the α′-CoFe(110) surface (5.9 Å thick layer) was studied in PBEsol (remark: doubtful), where its DOS within ~0.2 eV of EF equals 0.764 states/eV per atom. Within revPBE, W2MoSi6 (Fmmm) (remark: doubtful) is found to have a DOS within ~0.2 eV of EF of 0.080 states/eV per atom. Within PW91, θ-tantalum(III) nitride (#187) is found to have a DOS within ~0.2 eV of EF of 0.034 states/eV per atom. A freestanding sheet of rhombohedral Ti2Te2P (#166) (2L) was studied in PBE+D3(BJ), where its DOS within ~0.2 eV of EF equals 0.484 states/eV per atom. the tetragonal TiRuNiAl(110) surface (#99) (8.6 Å thick layer) was studied in LDA, where its DOS within ~0.2 eV of EF equals 0.492 states/eV per atom. rocksalt scandium(III) nitride was studied in revPBE, where its DOS within ~0.2 eV of EF equals 0.022 states/eV per atom. Within PBE, monoclinic HfZrSe2Te2 (#6) is found to have a DOS within ~0.2 eV of EF of 0.202 states/eV per atom. the NiAs-type AuSn(10-10) surface (15.3 Å thick layer) was studied in PBE, where its DOS within ~0.2 eV of EF equals 0.440 states/eV per atom. B2 rhodium aluminide (#221) was studied in PBE, where its DOS within ~0.2 eV of EF equals 0.288 states/eV per atom. R8 Ge (R-3) was studied in PBE, where its DOS within ~0.2 eV of EF equals 0.137 states/eV per atom. 1T-lithium titanium disulfide (#164) was studied in r²SCAN, where its DOS within ~0.2 eV of EF equals 0.489 states/eV per atom and its mean Fermi speed equals 3.862 10⁵ m/s. Within PBE+rVV10L, YB6 (Pm-3m) is found to have a DOS within ~0.2 eV of EF of 0.118 states/eV per atom. Within PBEsol, orthorhombic Y2Ni2Ge (#71) is found to have a DOS within ~0.2 eV of EF of 0.745 states/eV per atom. Within r²SCAN, the orthorhombic NbW(010) surface (#65) (6.8 Å thick layer) is found to have a DOS within ~0.2 eV of EF of 1.029 states/eV per atom. the rhombohedral HfZr(10-10) surface (#166) (3.6 Å thick layer) was studied in PBEsol, where its DOS within ~0.2 eV of EF equals 1.686 states/eV per atom. the tetragonal CoNi2Si6(100) surface (#139) (5.7 Å thick layer) was studied in PBE, where its DOS within ~0.2 eV of EF equals 0.498 states/eV per atom. the rhombohedral elemental antimony(10-11) surface (#166) (18.0 Å thick layer) was studied in PBE+D3(BJ), where its DOS within ~0.2 eV of EF equals 0.133 states/eV per atom. Within WC, AuIn4 (Ccce) is found to have a DOS within ~0.2 eV of EF of 0.368 states/eV per atom. A (111) film of LuH2 (about 14 Å thick, with Br for the outermost H) was studied in r²SCAN+D3(BJ), where its DOS within ~0.2 eV of EF equals 0.134 states/eV per atom. The (11-20) surface of Mo3CrN4 (P-6m2) (5.6 Å film) was studied in r²SCAN (remark: doubtful), where its DOS within ~0.2 eV of EF equals 0.523 states/eV per atom. A (100)-oriented surface of tetragonal Mn2Sb (dimanganese antimonide) (#129) (7.7 Å thick layer) was studied in r²SCAN (remark: not the ground state; doubtful: the cells may differ in a second way, such as a distortion that only some of them made, so their differences needn't come from the stated change), where its DOS within ~0.2 eV of EF equals 0.595 states/eV per atom, its spin polarisation near the Fermi level equals -19.35 % and its maximum local spin moment equals 3.808 μ_B. the orthorhombic WTiO4(010) surface (#65) (13.9 Å thick layer) was studied in vdW-DF-C09, where its DOS within ~0.2 eV of EF equals 0.642 states/eV per atom. Within PBEsol, a film with its surfaces parallel to the (110) planes of W (wolfram) (approximately 11 Å thick, with Ag on the outermost W sites) is found to have a DOS within ~0.2 eV of EF of 0.669 states/eV per atom. A film with its surfaces parallel to the (100) planes of TiSi2 (titanium disilicide) (around 7 Å in thickness) was studied in PBE, where its DOS within ~0.2 eV of EF equals 0.629 states/eV per atom.